1. Al(dmap)(CH3)2 adsorbed on Al/Cu-terminated θ-CuAl2(101), dmap: 1-dimethylamino-2-propoxide: rev-vdW-DF2 (remark: this method missed its lab check on binding energies) harmonic-oscillator adsorption free energy at 10 Pa, 200 °C -0.05 eV, harmonic-oscillator adsorption free energy at 10 Pa, 300 °C 0.23 eV, harmonic-oscillator adsorption free energy at 10 Pa, 400 °C 0.50 eV
2. cyclo[CH(CH2CH3)CH2CH2CH2CH2] adsorbed on Al-terminated NiAl(100): optB88-vdW//rev-vdW-DF2 (remark: the same calculation in rev-vdW-DF2 missed its lab check on binding energies) harmonic-oscillator adsorption free energy at 10 Pa, 200 °C 0.55 eV, harmonic-oscillator adsorption free energy at 10 Pa, 300 °C 0.80 eV, harmonic-oscillator adsorption free energy at 10 Pa, 400 °C 1.04 eV
3. CHCCHCHCCH(ads) on Rh(100): rev-vdW-DF2 (remark: this method missed its lab check on binding energies) harmonic-oscillator adsorption free energy at 10 Pa, 200 °C -5.07 eV, harmonic-oscillator adsorption free energy at 10 Pa, 300 °C -4.73 eV, harmonic-oscillator adsorption free energy at 10 Pa, 400 °C -4.39 eV